Calculations on a C atom (in C2H6Al; bonded to 3 H and Al; C-Al 1.95 Å) of the adsorbed product of the step O-H* + AlMe3 → O-AlMe2* + CH4 on O-terminated TiN(111) (1 ML of O on the sites of the next N layer, with H on one third of the O atoms) (coverage 1.08 per nm²) with RPBE ΔSCF on r²SCAN+rVV10 geometries (remark: not checked against measurements; an idealized termination; the product may have lower forms; the hole is probably overscreened in this small cell) yield a vacuum-referenced C 1s BE shift (adsorbate-free substrate's work function added) from the vapor-phase AlMe3 value for C with bonds to 3 H and Al of -2.58 eV.

With HSE06 ΔSCF, we obtain for a C atom (bonded to 4 Si at 1.86 to 2.03 Å; 2.9 Å from the defect's centre; 1.0 Å into the 4H-SiC from the interface) at interstitial H (charge -1; 1.2 Å into the amorphous SiO2 from the interface) in a stack of SiO2/4H-SiC(1-100) stack (remark: atoms' shifts narrowly missed their lab check; one small model of the interface; its carriers may lie in a trap of the stack's own; atoms move off their sites; the H stays a proton, with its electrons on the stack's own atoms) a change in the same atom's C 1s binding energy on introducing the defect of -0.87 eV.

With r²SCAN ΔSCF on r²SCAN+rVV10 geometries, we obtain for a C atom (in C2H5S; bonded to 3 H and C) of reacted EtSH (split into C2H5S (on W) and H (on W)) on O-covered W(110) (0.50 ML, threefold sites, 2×1) (coverage 0.88 per nm²) (remark: not checked against measurements; other products may be lower) a core-level C 1s binding-energy shift (relative to C bonded to 3 H and C in gaseous EtSH, after adding the adsorbate-free surface's work function) of -0.95 eV, an initial-state part of the C 1s shift (relative to C bonded to 3 H and C in gaseous EtSH, after adding the adsorbate-free surface's work function) of 0.98 eV and a final-state (screening) part of the C 1s shift (relative to C bonded to 3 H and C in gaseous EtSH, after adding the adsorbate-free surface's work function) of -1.93 eV.

Calculations on a C atom (bonded to 3 H and Ga; one of 3 alike) of intact adsorbed GaMe3 on amorphous Si2N2O slab with 1.7 NH2/nm², 3.4 OH/nm² and 3.4 NH/nm² on its surface (coverage 0.85 per nm²) with r²SCAN ΔSCF on r²SCAN+rVV10 geometries (remark: not checked against measurements; one small patch, and a learned potential made the glass; the surface is metastable, as it has a lower form) yield a C 1s BE shift relative to C coordinated to 3 H and one Ga in trimethylgallium (TMG) vapor of -1.40 eV, an initial-state C 1s CLS vs. C bonded to 3 H and Ga in gas-phase GaMe3 of -0.42 eV and a final-state (screening) contribution to the C 1s core-level shift relative to C bonded to 3 H and Ga in gaseous GaMe3 of -0.98 eV.

Calculations on a C atom (in CH2In; bonded to 2 H and In) of the adsorbed product of the step O-InMe2* → O-In(CH2)* + CH4 (earlier: InMe3 binds at O-H and loses Me as CH4) on α-cristobalite SiO2 (101) with silanol number α_OH = 4.9 nm⁻² (single silanols) (coverage 0.61 per nm²) with HSE06 ΔSCF on r²SCAN+rVV10 geometries (remark: not checked against measurements; the product may have lower forms) yield a C 1s XPS chemical shift vs. gas-phase In(CH3)3 (C bonded to 3 H and In) of -0.97 eV.

With r²SCAN ΔSCF on r²SCAN+rVV10 geometries, we obtain for a C atom (bonded to 3 H and N; one of 10 alike) of intact adsorbed Ta(NMe2)5 on bare cubic TaN(100), distorted (coverage 0.65 per nm²) (remark: not checked against measurements; the thin slab distorts; the surface is metastable, as it has a lower form; partly dissociated, with a bond stretched by over 18%; the slab is probably too thin, so it may be 0.4 eV off) a C 1s BE shift (adsorbate-free surface WF added, ref. C bonded to 3 H and N in PDMAT gas) of -1.27 eV, an initial-state part of the C 1s shift (relative to C bonded to 3 H and N in gaseous Ta(NMe2)5, after adding the adsorbate-free surface's work function) of 0.78 eV and a final-state (screening) part of the C 1s shift (relative to C bonded to 3 H and N in gaseous Ta(NMe2)5, after adding the adsorbate-free surface's work function) of -2.05 eV.

Calculations on a C atom (in C6H18N3Si; bonded to 3 H and N; 3.9 Å above the adsorbate-free surface's top heavy atom) of reacted SiH(NMe2)3 (split into C6H18N3Si (on Ta) and H (on Ta)) on clean Ta(110) (coverage 0.81 per nm²) with PBEsol ΔSCF on r²SCAN+rVV10 geometries (remark: not checked against measurements; other products may be lower) yield a ΔBE(C 1s) vs. C bonded to 3 H and N in SiH(NMe2)3(g) (adsorbate-free surface work function added) of -0.61 eV.

Calculations on C on As's site next to interstitial Li in zinc-blende GaAs (F-43m) (charge 0, atom: C with 4 Ga at 2.08 to 2.10 Å and 1 Li at 2.21 Å, part of the defect) with r²SCAN ΔSCF (remark: such values missed their lab check; one k-point can split like atoms by about 0.3 eV) yield a C 1s core-level binding energy shift relative to substitutional C on the As site in charge state -1 of 0.48 eV, an initial-state contribution to the C 1s core-level shift relative to substitutional C on the As site in charge state -1 of 0.52 eV and a final-state relaxation contribution to the C 1s BE shift (reference: C on the As sublattice at charge -1) of -0.04 eV.

With PBEsol ΔSCF on r²SCAN+rVV10 geometries, we obtain for a C atom (in C12H13Ru; bonded to H, 2 C and Ru; one of 5 alike) of reacted (benzene)(1,3-cyclohexadiene)ruthenium (split into C12H13Ru (on Al and Ru) and H (on Ru)) on bare (110) face of RuAl (coverage 1.00 per nm²) (remark: not checked against measurements; other products may be lower) a core-level C 1s binding-energy shift (relative to C bonded to H, 2 C and Ru in gaseous Ru(C6H6)(chd), a weighted mean over 8 such atoms, after adding the adsorbate-free surface's work function) of -0.86 eV.

With r²SCAN ΔSCF on r²SCAN+rVV10 geometries, we obtain for a C atom (bonded to H, 2 C and Ru; one of 7 alike) of intact adsorbed Ru(EtCp)2 on hydroxylated m-ZrO2(-111) at a bridging OH coverage of 4.5 nm⁻² (coverage 0.75 per nm²) (remark: not checked against measurements) a core-level C 1s binding-energy shift (relative to C bonded to H, 2 C and Ru in gaseous Ru(EtCp)2, a mean over 7 such atoms) of -0.46 eV, an initial-state part of the C 1s shift (relative to C bonded to H, 2 C and Ru in gaseous Ru(EtCp)2, a mean over 7 such atoms) of 0.44 eV and a final-state (screening) part of the C 1s shift (relative to C bonded to H, 2 C and Ru in gaseous Ru(EtCp)2, a mean over 7 such atoms) of -0.90 eV.

Calculations on a C atom (in C4H10Al; bonded to 2 H, C and Al, and to Al of the surface) of reacted AlEt3 (split into C4H10Al (on Al and N) and C2H5 (on Al)) on bare (10-10) face of AlN (coverage 1.08 per nm²) with r²SCAN ΔSCF on r²SCAN+rVV10 geometries (remark: not checked against measurements; other products may be lower) yield a C 1s binding energy minus that of C with bonds to 2 H, C and Al in triethylaluminium vapour of -0.18 eV, a C 1s ΔBE (initial state) relative to C bonded to Al, C and 2 H in gaseous AlEt3 of 1.26 eV and a ΔE_FS, final-state C 1s shift relative to C with 2 H, C and Al neighbours in free triethylaluminium of -1.44 eV.

Calculations on a C atom (in C12H29N3Ta; bonded to N and 3 C) of reacted Ta(NtBu)(NEt2)3 (split into C12H29N3Ta (on Si) and C4H10N (on Si)) on bare Si(100), with buckled dimers (p(2×2)) (coverage 0.42 per nm²) with HSE06 ΔSCF on r²SCAN+rVV10 geometries (remark: not checked against measurements; other products may be lower) yield a core-level C 1s binding-energy shift (relative to C bonded to N and 3 C in gaseous Ta(NtBu)(NEt2)3) of 0.47 eV.

With HSE06 ΔSCF on r²SCAN+rVV10 geometries, we obtain for a C atom (in C2H6Ga; bonded to 3 H and Ga; one of 2 alike) of reacted GaMe3 (split into C2H6Ga (on F and O) and CH3 (on Zn)) on fluorinated wurtzite ZnO(10-10), with 11.9 F per nm² (coverage 0.75 per nm²) (remark: not checked against measurements; the surface is metastable, as it has a lower form; other products may be lower) a C 1s BE shift relative to C coordinated to 3 H and one Ga in trimethylgallium (TMG) vapor of 0.30 eV.

Calculations on a C atom (bonded to 4 C) of intact adsorbed tBuCOOH on bare Co(0001) (coverage 1.19 per nm²) with r²SCAN ΔSCF on r²SCAN+rVV10 geometries (remark: not checked against measurements; the hole is probably overscreened in this small cell; a charge-transfer final state, so the main line may lie higher) yield a core-level C 1s binding-energy shift (relative to C bonded to 4 C in gaseous tBuCOOH, after adding the adsorbate-free surface's work function) of -0.21 eV and a final-state (screening) part of the C 1s shift (relative to C bonded to 4 C in gaseous tBuCOOH, after adding the adsorbate-free surface's work function) of -1.78 eV.

Calculations on a C atom (in a molecule with no bond to the surface; bonded to 3 H and N; one of 10 alike) of intact adsorbed Ta(NMe2)5 on β-Si3N4(0001) with 6.0 NH2 and 6.0 NH per nm² (coverage 0.67 per nm²) with r²SCAN ΔSCF on r²SCAN+rVV10 geometries (remark: not checked against measurements) yield a C 1s binding energy shift with respect to C bonded to 3 H and N in gaseous pentakis(dimethylamido)tantalum of -0.72 eV, an initial-state part of the C 1s shift (relative to C bonded to 3 H and N in gaseous Ta(NMe2)5) of -0.16 eV and a final-state (screening) part of the C 1s shift (relative to C bonded to 3 H and N in gaseous Ta(NMe2)5) of -0.56 eV.

Calculations on a C atom (bonded to H, 2 C and Ni; one of 4 alike) of intact adsorbed NiCp2 on Ru(0001)-(2×2) with 0.25 ML of O in hcp sites (coverage 0.99 per nm²) with PBEsol ΔSCF on r²SCAN+rVV10 geometries (remark: not checked against measurements; partly dissociated, with a bond stretched by over 18%) yield a work-function-corrected C 1s binding energy shift vs. C with 4 bonded H neighbours in CH4 vapour (Φ of the adsorbate-free surface added) of -1.83 eV.